When the niobium vanadium arsenide NbV<sub>2</sub>As in Ama2 is calculated with GGA-PBEsol, the average distance from Nb to its 14 nearest neighbors is 2.810 Å.